First-principles data

At the r²SCAN level, Si: the Si(001) surface with 1 N, 3 P and 2 H added, and 3 Si removed, structure f4617f shows an energy relative to the initial configuration of -0.42 eV.